Computed values

Task: estimate the r²SCAN result for Ta2Zr6C7 (Fm-3m, no. 225).
Answer: net magnetic moment 0.00 μB/atom

Task: estimate the r²SCAN result for NbO-type MoN.
Answer: net magnetic moment 0.00 μB/atom

Q: What does GGA-PBE give for NiTmB2 (Pnma, no. 62) (remark: 4f moments left out)?
A: The net magnetic moment is 0.00 μB/atom.

Task: estimate the r²SCAN result for β-YF3.
Answer: net magnetic moment 0.00 μB/atom

Q: What does HSE give for NbCs2SeCl5 (I4mm, no. 107)?
A: The net magnetic moment is 0.00 μB/atom.

Task: estimate the r2SCAN+U result for CrCaCsF6 (Imma, no. 74).
Answer: net magnetic moment 0.00 μB/atom

Task: estimate the HSEsol result for Na2SnS3 (C2/m).
Answer: net magnetic moment 0.00 μB/atom

Task: estimate the r²SCAN result for FeKS2 (I-42d, no. 122).
Answer: net magnetic moment 0.00 μB/atom

Task: estimate the GGA-PBE result for Os3W2Hf3 (P6_3/mcm, no. 193).
Answer: net magnetic moment 0.00 μB/atom

Task: estimate the r²SCAN result for LaRe4Sb12 (Im-3).
Answer: net magnetic moment 0.19 μB/atom

Q: What does GGA-PBE give for Ta3Nb2WSi2 (C2)?
A: The net magnetic moment is 0.00 μB/atom.

Task: estimate the r²SCAN result for Hg4Cu2S5 (Amm2, no. 38).
Answer: net magnetic moment 0.00 μB/atom

Task: estimate the GGA-PBE result for Cr2MoC2 (Pnma, no. 62).
Answer: net magnetic moment 0.00 μB/atom

Q: What does r2SCAN+rVV10 give for NaBe13 (Fm-3c)?
A: The net magnetic moment is 0.00 μB/atom.

Q: What does r²SCAN give for VGaO3 (R-3, no. 148)?
A: The net magnetic moment is 0.40 μB/atom.

Q: What does r²SCAN give for Co3Li4H12 (Im-3m, no. 229)?
A: The net magnetic moment is 0.05 μB/atom.

Q: What does GGA-PBE give for AlPdEr (P-62m, no. 189) (remark: 4f moments left out)?
A: The net magnetic moment is 0.00 μB/atom.

Q: What does r²SCAN give for MnPt2Be (P4/mmm)?
A: The net magnetic moment is 0.00 μB/atom.

Task: estimate the r²SCAN result for CuLiO2 (Pmmn, no. 59).
Answer: net magnetic moment 0.00 μB/atom

Task: estimate the r2SCAN+U+rVV10 result for CoMoBr6 (P1) (remark: the magnetic order is undecided).
Answer: net magnetic moment 0.12 μB/atom

Q: What does r2SCAN+U give for trirutile VTa2O6?
A: The net magnetic moment is 0.00 μB/atom.

Q: What does r²SCAN give for Cr3Tl2RbSe6 (C2/m, no. 12)?
A: The net magnetic moment is 0.75 μB/atom.

Task: estimate the r²SCAN result for Au4Ho3Sb4 (I-42m, no. 121) (remark: 4f moments left out).
Answer: net magnetic moment 0.00 μB/atom

Q: What does r2SCAN+rVV10 give for BeKF3 (Pnma, no. 62)?
A: The net magnetic moment is 0.00 μB/atom.